Calculated properties

Formula  Space group  Case  Method  Mean density of states in a window of roughly ±0.4 eV centred on E_F [states/eV per atom]
cubic Ag₂₆Ge  Fm-3m, no. 225  -  r2SCAN  0.263
Ba3Ga2Al3  P63/mmc  Cu substituting for Ga, 1 in 8  HISS  0.327
Pd3Pb2Se2  R-3m  neutral Pb interstitial, 28-atom cell  HSE06  0.194
tetragonal TaRu₂  I4₁/amd, no. 141  -  BEEF-vdW  0.950
orthorhombic RuB₂  Pmmn, no. 59  vanadium substitutional on ruthenium, 1 out of 8  HSE06  0.132
orthorhombic Ti₉Sc₂Al₂₅  Immm, no. 71  middle dopant–dopant configuration  BEEF-vdW  0.577
monoclinic YAg₇Al₅  C2, no. 5  neutral aluminum-on-silver antisite defect (next to 5 Ag, 5 Al and 2 Y), 26-site supercell  r2SCAN  0.263
tetragonal Ti₄WRu₃  P4/mmm, no. 123  zirconium substitutional on titanium (8-fold site), 1 out of 16  PBEsol  0.556
trigonal ordered Ga₃.₅Al₀.₅N₃P  P3m1, no. 156  neutral aluminum self-interstitial, 48-site supercell  HSE06  0.060
tetragonal Sr₂MgIr₄Ge₃  P-4m2, no. 115  neutral hydrogen interstitial defect, 30-site supercell  HSE12s  0.297
tetragonal Ba₂Au₂Al₆Si₃  I4mm, no. 107  -  PBEsol  0.317
monoclinic Ba₂ScP₂  C2/c, no. 15  -  MS0  0.591